DFT results

Formula  Symmetry  System  Functional  Remark  Result  experiment
SnHfO4  I41/a  -  DFT-PBE  doubtful: it includes the strain energy of another functional's geometry  energy relative to the P-4m2 structure -17.78 meV/atom  -
RuTiLa2O6  P4/mmm  P = 4 GPa  DFT-PBEsol  -  density of states within about 0.2 eV of the Fermi level 0.288 states/eV per atom  -
Ti3GeO8  Cmmm  -  GFN1-xTB (tight binding)  -  hole mass (harmonic mean over directions) 1.186 m_e  -
SnSi2Ge3  P3m1  (11-20) plane strained biaxially by -0.8%  DFT-PBE  -  lattice constant a 4.067 Å; lattice constant c 20.16 Å; density 4.491 g/cm³; mean distance to the nearest neighbour 2.459 Å; shortest distance from Sn to its first shell of neighbours 2.574 Å; longest distance from Sn to its first shell of neighbours 2.664 Å  -
NiSr2TeO6  I4/m  -  hybrid DFT (HSE06)  not the ground state  largest spin moment on one atom 1.732 μB  -
TaMo3S4Se4  P3m1  -  rev-vdW-DF2  -  volume 19.5 Å³/atom  -
wurtzite GaP  -  -  r2SCAN+D3(BJ)  -  lowest optical phonon at the zone centre (negative if imaginary) 79.10 cm⁻¹  -
Ru6MoNb  P-6m2  -  MACE-MPA-0 (machine-learned potential)  -  elastic constant C44 113.4 GPa  -
FeBi2AlO6  R3  -  PET-OMat-S (machine-learned potential)  -  volume 12.1 Å³/atom  -
Al3Sc2B3N8  Pm  P = 2 GPa  DFT (r2SCAN)  -  lattice constant a 5.428 Å; lattice constant b 2.994 Å; lattice constant c 9.264 Å; density 3.478 g/cm³; mean distance to the nearest neighbour 1.716 Å; shortest distance from Sc to its first shell of neighbours 2.000 Å  -
MoTaGeSi3  Amm2  -  RPBE  -  density of states within about 0.2 eV of the Fermi level 0.267 states/eV per atom  -
SnTi2ZrS8  -  nanosheet, +2% equibiaxial in-plane strain  MS2  -  ionization energy 6.62 eV  -
ReSSe  -  nanosheet  DFT (LDA)  doubtful  work function 4.50 eV  -
CoPtSi2  Pmc21  uniaxial strain ε = +2.4% along [100]  PET-OMat-S (machine-learned potential)  -  energy relative to the unstrained cell 2.241 meV/atom; uniaxial stress, positive in tension 2.360 GPa  -
fcc Pt  -  -  DFT (r2SCAN)  -  elastic constant C44 62.33 GPa  C44 = 76.5 GPa (single crystal, 300 K)
W2AgLaO8  C2/m  (001) plane strained biaxially by -3%  SCAN  -  calculated smallest direct gap 3.150 eV  -
Al2Co  I4/mmm  -  EAM (force field)  -  elastic constant C11 41.94 GPa; elastic constant C12 81.02 GPa; elastic constant C13 66.77 GPa; elastic constant C33 152.9 GPa; elastic constant C44 35.65 GPa  -
GaB5N3P3  Amm2  -  PBEsol+D3(BJ)  doubtful: it includes the strain energy of another functional's geometry  energy of formation -0.01 eV/atom  -
MoW2TaS8  P-6m2  (0001) plane strained biaxially by +0.5%  PBE+D3(BJ)  -  volume 17.8 Å³/atom  -
Sb3Ga3N4As2  P3m1  -  DFT (r2SCAN)  -  density of states within about 0.4 eV of the Fermi level 0.269 states/eV per atom  -
β-Si3N4  P63/m  -  GFN1-xTB (tight binding)  -  energy relative to the Fd-3m structure -68.28 meV/atom  -
AlScY6N8  P2/m  uniaxial strain ε = +0.5% along [100]  DFT (LDA)  doubtful: the gap is so narrow that the bands may be crossed or inverted  calculated smallest direct gap 0.060 eV  -
AlGa3In4N8  Pm  (001) plane strained biaxially by +1%  DFT-PBE  -  longest distance from Al to its first shell of neighbours 1.983 Å; strain normal to the (001) plane -0.801 %  -
Ni2AsO5  I41/amd  -  PBE+U  -  lattice constant a 5.569 Å; lattice constant c 12.26 Å  -